[transition-state theory on RPBE//r2SCAN+rVV10] clean (110) facet of rutile-structured TiO2, etch step COF2(g) → COF (on 1 O) + F (on 1 Ti) (COF2 breaking its C-F bond), 1.15 nm² cell (remark: not checked against measurements; sensitive to the slab's thickness): log10 of the rate of crossing the barrier in s⁻¹ (from the gas at 1 Torr, per free site, 25 °C) = -15.7, log10 of the rate of crossing the barrier in s⁻¹ (from the gas at 1 Torr, per free site, 250 °C) = -8.6, log10 of the rate of crossing the barrier in s⁻¹ (from the gas at 1 Torr, per free site, 600 °C) = -4.6
[transition-state theory on r2SCAN+rVV10] diamond (111) face with all other surface sites capped by H atoms, reaction C2H2(g) → C2H2* (addition to dangling bonds; one C atom bonds to the bare site) at a bare C atom, a neighbouring C bears H, 0.88 nm² cell (remark: this method missed its lab check on barriers): log10 of the rate of crossing the barrier in s⁻¹ (from the gas at 1 Torr, per free site, 700 °C) = 2.8, log10 of the rate of crossing the barrier in s⁻¹ (from the gas at 1 Torr, per free site, 900 °C) = 3.0, log10 of the rate of crossing the barrier in s⁻¹ (from the gas at 1 Torr, per free site, 1100 °C) = 3.1
[transition-state theory on HSE06-D3(BJ)//r2SCAN+rVV10] Si0.5Ge0.5(100)(2×1) with two H per dimer (one on each atom), etch step (*Ge)2(*GeH)SiF + HF(g) → (*Ge)(*GeH)SiF2 + *GeH (HF breaking the Si-Ge back bond), at the Si that starts bonded to F at 1.61, Ge at 2.38, Ge at 2.39 and Ge at 2.45 Å, whose 2.39 Å bond breaks, 1.22 nm² cell (remark: r2SCAN+rVV10 missed its lab check on barriers; one random arrangement of the alloy): log10 of the rate of crossing the barrier in s⁻¹ (from the gas at 1 Torr, per free site, 25 °C) = -18.1, log10 of the rate of crossing the barrier in s⁻¹ (from the gas at 1 Torr, per free site, 250 °C) = -9.0, log10 of the rate of crossing the barrier in s⁻¹ (from the gas at 1 Torr, per free site, 600 °C) = -4.1, log10 of the rate constant of crossing the barrier in s⁻¹ (from the adsorbed state, 25 °C) = -13.6, log10 of the rate constant of crossing the barrier in s⁻¹ (from the adsorbed state, 250 °C) = -2.6, log10 of the rate constant of crossing the barrier in s⁻¹ (from the adsorbed state, 600 °C) = 3.3
[transition-state theory on ωB97M-V//r2SCAN+rVV10 with a CCSD(T) cluster correction] otherwise H-covered 4H-SiC(0001) with bilayer steps, reaction SiH2(g) + CH3* → CH2(SiH3)* (insertion in a surface bond) at a surface C atom at a step's edge, a neighbouring C bears H, 2.62 nm² cell (remark: not checked against measurements; a structure isn't fully relaxed): log10 of the rate of crossing the barrier in s⁻¹ (from the gas at 1 Torr, per free site, 1100 °C) = 0.0, log10 of the rate of crossing the barrier in s⁻¹ (from the gas at 1 Torr, per free site, 1350 °C) = 0.5, log10 of the rate of crossing the barrier in s⁻¹ (from the gas at 1 Torr, per free site, 1600 °C) = 0.9
[transition-state theory on HSE06-D3(BJ)//r2SCAN+rVV10] slab of Si(110) whose top-layer atoms are each capped with one H, etch step (*Si)(*SiH)2SiF + HCl(g) → (*Si)(*SiH)SiClF + *SiH2 (HCl breaking the Si-Si chain bond), 1.25 nm² cell (remark: r2SCAN+rVV10 missed its lab check on barriers): log10 of the rate of crossing the barrier in s⁻¹ (from the gas at 1 Torr, per free site, 25 °C) = -24.0, log10 of the rate of crossing the barrier in s⁻¹ (from the gas at 1 Torr, per free site, 250 °C) = -12.4, log10 of the rate of crossing the barrier in s⁻¹ (from the gas at 1 Torr, per free site, 600 °C) = -6.1, log10 of the rate constant of crossing the barrier in s⁻¹ (from the adsorbed state, 25 °C) = -18.4, log10 of the rate constant of crossing the barrier in s⁻¹ (from the adsorbed state, 250 °C) = -5.4
[transition-state theory on RPBE//r2SCAN+rVV10] fluorinated m-ZrO2(-111) with 18.0 F/nm², ligand transfer F* + BCl3 → Cl* + BFCl2, which hands Cl to a top Zr atom (originally bonded to 5 F and 3 O), 1.33 nm² cell (remark: r2SCAN+rVV10 missed its lab check on barriers; a higher saddle may lie on the way; the starting site has a lower form; the surface is metastable, as it has a lower form; this method's largest rise lies between other states): log10 of the rate of crossing the barrier in s⁻¹ (from the gas at 1 Torr, per free site, 150 °C) = -16.7, log10 of the rate of crossing the barrier in s⁻¹ (from the gas at 1 Torr, per free site, 250 °C) = -13.3, log10 of the rate of crossing the barrier in s⁻¹ (from the gas at 1 Torr, per free site, 350 °C) = -10.9
[transition-state theory on r2SCAN+rVV10] H-covered Ge(110), reaction Si3H8(g) + H* → SiH3* + Si2H6(g) (exchange with a surface group; the two bonds swap partners) at a surface Ge atom, 1.36 nm² cell (remark: not checked against measurements; a lower path may exist): log10 of the rate of crossing the barrier in s⁻¹ (from the gas at 1 Torr, per free site, 300 °C) = -15.3, log10 of the rate of crossing the barrier in s⁻¹ (from the gas at 1 Torr, per free site, 400 °C) = -12.8, log10 of the rate of crossing the barrier in s⁻¹ (from the gas at 1 Torr, per free site, 500 °C) = -11.0, log10 of the rate constant of crossing the barrier in s⁻¹ (from the adsorbed state, 300 °C) = -6.3, log10 of the rate constant of crossing the barrier in s⁻¹ (from the adsorbed state, 400 °C) = -3.6, log10 of the rate constant of crossing the barrier in s⁻¹ (from the adsorbed state, 500 °C) = -1.5
[transition-state theory on rev-vdW-DF2//r2SCAN+rVV10] fluorinated m-HfO2(-111) with 18.3 F/nm², ligand transfer F* + AlCl(CH3)2 → CH3* + AlFCl(CH3), which hands CH3 to a top Hf atom (originally bonded to 5 F and 3 O; already with 2 CH3 in place of as many F), 1.31 nm² cell (remark: r2SCAN+rVV10 missed its lab check on barriers; a higher saddle may lie on the way; a surface atom is also pulled from its site; the barrier may be largely the molecule's release from another site; the products lie above the transition state; the starting surface has a lower form; the surface is metastable, as it has a lower form): log10 of the rate of crossing the barrier in s⁻¹ (from the gas at 1 Torr, per free site, 150 °C) = -2.5, log10 of the rate of crossing the barrier in s⁻¹ (from the gas at 1 Torr, per free site, 250 °C) = -2.2, log10 of the rate of crossing the barrier in s⁻¹ (from the gas at 1 Torr, per free site, 350 °C) = -2.0, log10 of the rate constant of crossing the barrier in s⁻¹ (from the adsorbed state, 150 °C) = -2.0, log10 of the rate constant of crossing the barrier in s⁻¹ (from the adsorbed state, 250 °C) = 0.7, log10 of the rate constant of crossing the barrier in s⁻¹ (from the adsorbed state, 350 °C) = 2.5
[transition-state theory on HSE06-D3(BJ)//r2SCAN+rVV10] α-cristobalite SiO2(101) with single silanols (one OH per surface Si) at 4.9 per nm², reaction O-SiMe2(NMe2)* + H → O-SiMe2(NMeCH2)* + H2 (hydrogen abstraction by a radical; following O-H* + SiMe2(NMe2)2 → O-SiMe2(NMe2)* + HNMe2; the grafted Si is bonded to one O of the surface), 1.63 nm² cell (remark: not checked against measurements): log10 of the rate of crossing the barrier in s⁻¹ (from the gas at 1 Torr, per free site, 100 °C) = 4.1, log10 of the rate of crossing the barrier in s⁻¹ (from the gas at 1 Torr, per free site, 200 °C) = 4.4, log10 of the rate of crossing the barrier in s⁻¹ (from the gas at 1 Torr, per free site, 300 °C) = 4.5, log10 of the rate of crossing the barrier in s⁻¹ (from the gas at 1 Torr, per free site, 400 °C) = 4.7
[transition-state theory on rev-vdW-DF2//r2SCAN+rVV10] clean tetragonal SrTiO3(001) with TiO2 as the outermost layer, etch step CF3I(g) → CF3 (on 1 O and 1 Ti) + I (on 1 Ti) (CF3I breaking its C-I bond), 1.21 nm² cell (remark: not checked against measurements): log10 of the rate of crossing the barrier in s⁻¹ (from the gas at 1 Torr, per free site, 25 °C) = -24.3, log10 of the rate of crossing the barrier in s⁻¹ (from the gas at 1 Torr, per free site, 250 °C) = -13.5, log10 of the rate of crossing the barrier in s⁻¹ (from the gas at 1 Torr, per free site, 600 °C) = -7.5, log10 of the rate constant of crossing the barrier in s⁻¹ (from the adsorbed state, 25 °C) = -19.1, log10 of the rate constant of crossing the barrier in s⁻¹ (from the adsorbed state, 250 °C) = -5.6, log10 of the rate constant of crossing the barrier in s⁻¹ (from the adsorbed state, 600 °C) = 1.6
[transition-state theory on HSE06-D3(BJ)//r2SCAN+rVV10] (0001) face of beta-Si3N4 carrying 6.0 OH and 6.0 NH groups per square nanometer, etch step (*N)SiF3 + HF(g) → *NH + SiF4(g) (HF breaking the last Si-N back bond; once the site has reacted with 2 HF), 1.50 nm² cell (remark: r2SCAN+rVV10 missed its lab check on barriers; a higher saddle may lie on the way; the reference surface relaxed to a lower form; the surface is metastable, as it has a lower form): log10 of the rate of crossing the barrier in s⁻¹ (from the gas at 1 Torr, per free site, 25 °C) = -6.6, log10 of the rate of crossing the barrier in s⁻¹ (from the gas at 1 Torr, per free site, 250 °C) = -3.0, log10 of the rate of crossing the barrier in s⁻¹ (from the gas at 1 Torr, per free site, 600 °C) = -1.1, log10 of the rate constant of crossing the barrier in s⁻¹ (from the adsorbed state, 25 °C) = -6.1, log10 of the rate constant of crossing the barrier in s⁻¹ (from the adsorbed state, 250 °C) = 1.6, log10 of the rate constant of crossing the barrier in s⁻¹ (from the adsorbed state, 600 °C) = 5.7
[transition-state theory on HSE06-D3(BJ)//r2SCAN+rVV10] clean InAs(110), etch step HBr(g) → Br (on 1 In) + H (on 1 As) (HBr splitting its H-Br bond, starting over In and As), 1.57 nm² cell (remark: not checked against measurements): log10 of the rate of crossing the barrier in s⁻¹ (from the gas at 1 Torr, per free site, 600 °C) = 4.2, log10 of the rate constant of crossing the barrier in s⁻¹ (from the adsorbed state, 25 °C) = 9.0, log10 of the rate constant of crossing the barrier in s⁻¹ (from the adsorbed state, 250 °C) = 10.1, log10 of the rate constant of crossing the barrier in s⁻¹ (from the adsorbed state, 600 °C) = 10.7
[transition-state theory on RPBE//r2SCAN+rVV10] clean GaN(10-10) surface, etch step CH2F2(g) → CH2F (on 1 N) + F (on 1 Ga) (CH2F2 breaking its C-F bond), 0.99 nm² cell (remark: not checked against measurements): log10 of the rate of crossing the barrier in s⁻¹ (from the gas at 1 Torr, per free site, 25 °C) = -19.6, log10 of the rate of crossing the barrier in s⁻¹ (from the gas at 1 Torr, per free site, 250 °C) = -10.3, log10 of the rate of crossing the barrier in s⁻¹ (from the gas at 1 Torr, per free site, 600 °C) = -5.1
[transition-state theory on RPBE//r2SCAN+rVV10] otherwise clean GaAs(001)-c(4×4)α, reaction AsH3(g) + CH3* → AsH2* + CH4(g) (exchange with a surface group; the molecule's H atom bonds to the surface group's C atom, and the rest of the molecule stays on the surface) at a surface Ga atom, a neighbouring As bears H, the dimer is the middle one of its block, 1.28 nm² cell (remark: not checked against measurements): log10 of the rate of crossing the barrier in s⁻¹ (from the gas at 1 Torr, per free site, 400 °C) = -8.6, log10 of the rate of crossing the barrier in s⁻¹ (from the gas at 1 Torr, per free site, 550 °C) = -6.6, log10 of the rate of crossing the barrier in s⁻¹ (from the gas at 1 Torr, per free site, 700 °C) = -5.2
[transition-state theory on RPBE//r2SCAN+rVV10] bare IrO2(110), etch step CHF3(g) → CHF (on 1 O) + 2 F (each on 1 Ir) (CHF3 breaking its C-F bond), 1.20 nm² cell (remark: not checked against measurements; a lower path may exist; a structure isn't fully relaxed): log10 of the rate of crossing the barrier in s⁻¹ (from the gas at 1 Torr, per free site, 25 °C) = -20.0, log10 of the rate of crossing the barrier in s⁻¹ (from the gas at 1 Torr, per free site, 250 °C) = -10.6, log10 of the rate of crossing the barrier in s⁻¹ (from the gas at 1 Torr, per free site, 600 °C) = -5.5
[transition-state theory on r2SCAN+rVV10] amorphous InGaZnO4 with 6.9×10¹⁴ OH/cm², reaction O-TiCl3* + H2O → O-TiCl2(OH)* + HCl (co-reactant's ligand exchange; following O-H* + TiCl4 → O-TiCl3* + HCl; the grafted Ti is bonded to one O and one OH of the surface), 1.16 nm² cell (remark: this method missed its lab check on barriers; one patch of a glass that a learned potential made; the products lie above the transition state): log10 of the rate of crossing the barrier in s⁻¹ (from the gas at 1 Torr, per free site, 200 °C) = 3.4, log10 of the rate of crossing the barrier in s⁻¹ (from the gas at 1 Torr, per free site, 300 °C) = 3.1, log10 of the rate of crossing the barrier in s⁻¹ (from the gas at 1 Torr, per free site, 400 °C) = 3.0, log10 of the rate constant of crossing the barrier in s⁻¹ (from the adsorbed state, 100 °C) = 3.8, log10 of the rate constant of crossing the barrier in s⁻¹ (from the adsorbed state, 200 °C) = 5.7, log10 of the rate constant of crossing the barrier in s⁻¹ (from the adsorbed state, 300 °C) = 7.0
[transition-state theory on rev-vdW-DF2//r2SCAN+rVV10] monolayer MoS2, with one top S in 16 missing, etch step HF(g) → F (on 1 Mo) + H (on 2 Mo) (HF splitting its H-F bond, starting over Mo and S), 1.40 nm² cell (remark: not checked against measurements): log10 of the rate of crossing the barrier in s⁻¹ (from the gas at 1 Torr, per free site, 25 °C) = -0.5, log10 of the rate of crossing the barrier in s⁻¹ (from the gas at 1 Torr, per free site, 250 °C) = 0.9, log10 of the rate of crossing the barrier in s⁻¹ (from the gas at 1 Torr, per free site, 600 °C) = 1.7, log10 of the rate constant of crossing the barrier in s⁻¹ (from the adsorbed state, 25 °C) = 5.1, log10 of the rate constant of crossing the barrier in s⁻¹ (from the adsorbed state, 250 °C) = 7.6
[transition-state theory on rev-vdW-DF2//r2SCAN+rVV10] clean TiC(100), etch step NF3(g) → F (on 1 Ti) + NF2 (on 1 Ti) (NF3 breaking its N-F bond), 1.21 nm² cell (remark: not checked against measurements; a structure isn't fully relaxed; the path was followed in a higher electronic state): log10 of the rate of crossing the barrier in s⁻¹ (from the gas at 1 Torr, per free site, 250 °C) = 4.1, log10 of the rate of crossing the barrier in s⁻¹ (from the gas at 1 Torr, per free site, 600 °C) = 3.8, log10 of the rate constant of crossing the barrier in s⁻¹ (from the adsorbed state, 25 °C) = 11.6